First-principles data

Crystal & Space group & System & Functional & Remark & Result \\
\hline
RhCaO$_6$Br & P312 & - & MS2 & - & directional harmonic mean hole mass ⟨1/m$_h$*⟩⁻¹ 1.819 m_e \\
SnIn$_2$Hf$_5$ & I4/mmm & - & MS2 & doubtful: it includes the strain energy of another functional's geometry & E$_f$ -0.31 eV atom⁻¹ \\
Ba4Al6O12Se & I-43m & - & DFT-PBEsol & - & calculated E$_g$ (direct) 2.897 eV \\
ZnPdRhTa & I$\bar{4}$m2 & - & PET-OMat-S (machine-learned potential) & - & lowest zone-centre optic mode frequency (negative when imaginary) 123.9 cm-1 \\
NiTa$_2$HfSi$_4$ & Pmm2 & at 3 GPa & SCAN+rVV10 & - & electronic density of states near the Fermi level (within about 0.2 eV) 0.321 states/eV per atom \\
Ga$_7$N$_6$Sb & R3m & - & DFT-r2SCAN & - & density ρ 6.022 g/cm³; avg. NN distance r$_{NN}$ 2.005 Å; lattice constant a 3.178 Å; cell parameter along the c axis 65.63 Å; mean N-site bond distance (CN = 4) 1.951 Å \\
TiSc$_2$Sr$_3$O$_9$ & P$\bar{3}$m1 & - & MACE-MPA-0 (machine-learned potential) & without LO-TO splitting & highest optical phonon frequency at Γ 686 cm-1 \\
V$_3$NbO$_{10}$ & P1 & - & DFT-r2SCAN & - & lattice constant a 5.460 Å; b-axis length 5.461 Å; cell parameter along the c axis 6.245 Å; density ρ 3.806 g/cm³; avg. NN distance r$_{NN}$ 1.723 Å; minimum distance from V to its nearest neighbors 1.596 Å \\
CrRbTeO$_6$ & P312 & at 5 GPa & DFT-PBEsol & - & mean atomic volume 14.2 Å3/atom \\
AlCu$_4$ & R$\bar{3}$m & +3.6% shear strain between [0001] and [11-20] & MACE-MPA-0 (machine-learned potential) & - & E$_{strain}$ 2.267 meV per atom; shear stress 1.600 GPa \\
Pt$_2$UGe$_2$ & P4/nmm & - & DFT-PBEsol & - & mean atomic volume 18.1 Å3/atom \\
InPd$_2$Pt$_3$ & Fddd & - & DFT-r2SCAN & - & longest Pt–neighbour distance in the first coordination sphere 2.845 Å \\